DFT results

compound & symmetry & system & functional & remark & peak τ-scaled power factor σS²/τ at 300 K [×10¹⁰ W/(m K² s)] & peak τ-scaled power factor σS²/τ at 600 K [×10¹⁰ W/(m K² s)] & peak τ-scaled power factor σS²/τ at 900 K [×10¹⁰ W/(m K² s)] \\
\hline
langasite-type Zn$_{3}$La$_{3}$Ge$_{2}$SbO$_{14}$ & - & n-type carriers & r2SCAN + SOC & - & 2.8 & 7.4 & 13 \\
Sr2AgSbO6 & P21/c & holes & r2SCAN + SOC & The undoped crystal's own electrons and holes change the coefficient by 10 μV/K or more up to 10¹⁸ per cm³ at 900 K, and the second set's often at heavier doping and lower temperature too. Those values hang on the gap, and on giving electrons and holes the same relaxation time. r2SCAN usually makes a gap too narrow. HSE06 gives these bands a gap of 2.50 eV & 14 & 21 & 22 \\
In$_{3}$AgP$_{2}$Se$_{2}$ & No. 115 & n-type carriers & r2SCAN + SOC & The undoped crystal's own electrons and holes change the coefficient by 10 μV/K or more up to 10¹⁸ per cm³ at 900 K, and the second set's often at heavier doping and lower temperature too. Those values hang on the gap, and on giving electrons and holes the same relaxation time. r2SCAN usually makes a gap too narrow. HSE06 gives these bands a gap of 0.92 eV & 0.98 & 2.8 & 5.1 \\
WSr$_{2}$O$_{5}$ & No. 15 & holes in the valence band & r2SCAN + SOC & - & 8.5 & 19 & 27 \\
In$_{2}$Pt$_{3}$ & No. 194 & holes in the valence band & r2SCAN + SOC & The undoped crystal's own electrons and holes change the coefficient by 10 μV/K or more up to 10²¹ per cm³ at 300 K, up to 10²¹ at 600 K and up to 10²¹ at 900 K, and the second set's often at heavier doping and lower temperature too. Those values, of which some even have their sign reversed, hang on the overlap, and on giving electrons and holes the same relaxation time & 3.2 & 3.9 & 0.92 \\
TiFeRhAl & F-43m & electrons & HSE06 + SOC & - & 44 & 81 & 110 \\
Ti$_{5}$Sr$_{4}$Si$_{4}$O$_{22}$ & No. 12 & holes in the valence band & r2SCAN + SOC & The holes are so heavy that they may hop rather than move in bands, which the calculation assumes & 4.4 & 4.3 & 4.6 \\
SnGe2F6 & C2/c & electrons & r2SCAN + SOC & - & 8.4 & 21 & 30 \\
HfS$_{2}$ & No. 166 & n-type carriers & HSE06 + SOC & - & 15 & 42 & 75 \\
W$_{2}$Ba$_{3}$O$_{9}$ & No. 167 & n-type carriers & r2SCAN + SOC & The electrons are so heavy that they may hop rather than move in bands, which the calculation assumes & 9.1 & 8.5 & 7.9 \\
InScBa$_{2}$S$_{5}$ & No. 36 & holes in the valence band & r2SCAN + SOC & - & 6.5 & 16 & 24 \\
InOF & No. 70 & holes in the valence band & r2SCAN + SOC & - & 20 & 42 & 57 \\